## BiIn2O5 [C2/c], (110) facet, 10.0 Å film
r2SCAN meta-GGA results
⟨d_NN⟩: 2.049 Å
geometric slab thickness excluding atomic radii: 9.544 Å
min. internuclear distance: 1.953 Å

## AmOCl [P4/nmm], neutral O vacancy, 24-atom cell
r2SCAN meta-GGA results
remark: doubtful
density of states within about 0.4 eV of the Fermi energy: 0.801 states/eV per atom
spin polarisation in the vicinity of the Fermi level: 100 %

## NbGaO4 [Pnc2], (010) facet, 9.3 Å film
TASK results
E_vac − E_VBM: 9.12 eV

## Sn4CuAu2Co [P3m1], (11-20) facet, 8.2 Å film
DFT (PBEsol) results
E_surf: 1.03 J/m²

## SrO2 [Cmcm], (100) surface, 7.7 Å film
r2SCAN+D3(BJ) results
E_surf: 0.53 J/m²

## BiSnInAu3 [R3], neutral native Bi interstitial (Bi_i), 24-atom cell, from the pure elements
DFT (PBEsol) results
remark: doubtful: the cells may differ in a second way, such as a distortion that only some of them made, so their differences needn't come from the stated change
formation energy E_f: 0.05 eV

## ordered Hg0.5Zn0.5C2N2S2 [P1], substitutional P on the S site (PS), 1 in 8
DFT (PBEsol) results
remark: doubtful: it relaxed to a cell whose proportions differ from the given one's by over 8%
total spin magnetic moment of the cell: 1 Bohr magnetons
largest local magnetic moment (spin contribution): 0.213 Bohr magnetons

## ordered Mg0.6Zn0.4 [Immm], (100) facet, 4.4 Å film
r2SCAN meta-GGA results
remark: doubtful
density of states within about 0.2 eV of the Fermi energy: 0.378 states/eV per atom

## CdGeP2 chalcopyrite, substitutional Sn on the P site (SnP), 1 in 16
HSE06 hybrid DFT results
calculated energy gap between occupied and unoccupied states: 0.379 eV
total spin magnetic moment of the cell: 1 Bohr magnetons
largest local magnetic moment (spin contribution): 0.287 Bohr magnetons

## wurtzite-derived Zn2PN3, substitutional Ni on the P site (NiP), 25% Ni
PBEsol+SOC results
total spin magnetic moment of the cell: 1 Bohr magnetons
largest local magnetic moment (spin contribution): 0.505 Bohr magnetons
largest single-atom μ_orb (magnitude): 0.047 Bohr magnetons

## NiCo2W [I-4m2]
SevenNet-0 (machine-learned potential) results
formation energy from the elements: -0.15 eV/atom

## Sn2BiSbS5 [Cm]
PET-OMAD-S+D3(BJ) (machine-learned potential) results
bulk modulus B: 49 GPa

## SnNi2Y2 [Immm], (010) facet, 11.1 Å film
HSE06 hybrid DFT results
work function Φ: 3.67 eV

## La2MgGe2 [P4/mbm], neutral La-on-Mg antisite defect (LaMg), 30-atom cell
r2SCAN meta-GGA results
density of states within about 0.4 eV of the Fermi energy: 0.436 states/eV per atom

## SnHgCu2Se3Te [Cm]
r2SCAN meta-GGA results
atomic volume: 26.1 A^3/atom

## Al6GaYN8 [P-42m], neutral vacancy on the N sublattice (VN) (next to 3 Al and 1 Ga), 32-atom cell, from the pure elements
DFT (PBEsol) results
formation energy E_f: 4.90 eV

## Ta2Ti3Pt3 [Cmmm]
MACE-MPA-0 (machine-learned potential) results
formation energy from the elements: -0.61 eV/atom

## CrMo7 [R-3m], substitutional W on the Cr site (WCr), 1 in 4
DFT (PBEsol) results
substitution energy E_sub: -0.31 eV

## gillardite (H6Cu3NiO6Cl2), neutral vacancy on the O sublattice (VO), 36-atom cell
r2SCAN50 results
remark: doubtful
calculated largest energy gap near the Fermi level: 3.996 eV

## Sn3RhCa3 [C2/m], (001) facet, 14.2 Å film
HSE06 hybrid DFT results
density of states within about 0.2 eV of the Fermi energy: 0.412 states/eV per atom

## ordered Hf0.5Zr0.5Sb0.5As0.5 [P-6m2]
r2SCAN meta-GGA results
density of states within about 0.4 eV of the Fermi energy: 0.298 states/eV per atom

## In2La6Sb [P-62m], (10-10) facet, 15.1 Å film
DFT (PBEsol) results
E_surf: 0.95 J/m²

## Sr2TiO3F2 [P4/nmm], (100) surface, 9.4 Å film
HSE06 hybrid DFT results
⟨d_NN⟩: 2.116 Å
geometric slab thickness excluding atomic radii: 9.494 Å
min. internuclear distance: 1.697 Å

## C [R-3m], substitutional S (SC) (site 1 of 2), 3.57% S
HSE06 hybrid DFT results
calculated energy gap between occupied and unoccupied states: 0.045 eV